interstitial O near a-SiO2 on a-InGaZnO4, model 2 (in amorphous InGaZnO4, 4.0 Å from interface 2, coordinated by 2 In and 1 Zn in charge state +2 and by 2 In and 1 Zn in charge state -2) was studied in r²SCAN (remark: one site in one model; a metastable level in HSE06; the glass itself may hold the carrier; the defect moves or rebonds away from this site; not converged with the cell's size; its depth differs with its charge; the same calculation in HSE06 missed its lab check), where its transition level above valence band of amorphous InGaZnO4 (0/-1) equals 1.46 eV and its transition level above valence band of amorphous InGaZnO4 (-1/-2) equals 0.47 eV.